amorphous form of InGaZnO₄, In atom (bonded to 4 O and 1 H; to 5 O without the defect; 2.00 Å from the defect) at an O vacancy holding one H (charge +1; as H on metal; the missing O was bonded to 2 In and 1 Ga; nearest metals Ga at 1.9 Å, In at 2.1 Å, In at 2.7 Å, In at 3.5 Å and In at 3.6 Å); r²SCAN (remark: such values missed their lab check, which had only other elements; a learned potential made the glass; the sign means little, as η is near 1); quadrupole coupling C_Q of ¹¹⁵In: -133 MHz; field-gradient asymmetry η: 0.97